With r2SCAN0+SOC, we obtain for ordered HgS$_{0.75}$Se$_{0.25}$ (space group P3m1) a computed minimum direct energy gap of 0.793 eV.

With DSH, we obtain for NiPtAg2O4 (space group P2/m) (+3% uniaxial strain along [010], other dimensions held) a computed minimum direct energy gap of 2.323 eV.

Calculations on Mg3Se2Te (space group Imm2) with HSE06 yield a computed minimum direct energy gap of 2.984 eV.

Calculations on In$_2$SnS$_5$ (space group P1) with mBJ yield a computed minimum direct energy gap of 2.438 eV.

In the lab, unstrained CdS (sphalerite, F-43m) shows a band gap of 2.4 eV. Calculations on zinc-blende CdS (space group F-43m) (+1% uniaxial strain along [110]) with HSE06 yield a computed minimum direct energy gap of 1.865 eV.

With HSE06, we obtain for Mg$_2$Zn$_2$STe$_3$ (space group Pmm2) a computed minimum direct energy gap of 2.097 eV.

With r2SCAN, we obtain for TaAlF6 (space group Fm-3m) a computed minimum direct energy gap of 3.373 eV.

When unstrained ZnS (4H, P63mc) is measured, the band gap is 3.85 eV. Calculations on 4H-zinc(II) sulfide (space group P6$_3$mc) (-1% axial strain in the [0001] direction) with DD-r2SCANH (remark: doubtful: the result may owe much to the strain of another method's geometry) yield a computed minimum direct energy gap of 3.789 eV.